Simulation summary

According to r2SCAN meta-GGA, monoclinic RbLaPdO$_{3}$ [C2/m, No. 12] has a volume of 17 Å³ per atom.
According to r2SCAN+rVV10, monoclinic Zn$_{3}$SbBr$_{3}$ [Pm, No. 6] has a volume of 30 Å³ per atom.